{"compound": "Ca2VO3", "space_group": "P-3m1, No. 164", "method": "r2SCAN meta-GGA", "volume [Å³ per atom]": 12.2}